DFT results

| Crystal | Space group | System | Theory | Remark | ⁹¹Zr Fermi contact term A_iso [MHz] |
|---|---|---|---|---|---|
| monoclinic ZrO2 | P21/c | vacancy on the O sublattice next to a Sc dopant on a Zr site, charge +2, spin 1/2, on the O site with 3 Zr at a mean 2.09 Å, about C1 symmetry, nucleus: Zr with 7 O at 2.03 to 2.27 Å, 2.22 Å from the atom with the most spin | PBEsol on HSE06 geometries | the isotropic part is numerically unsure by about 3 MHz; the isotropic part lacks core polarization | 4.38 |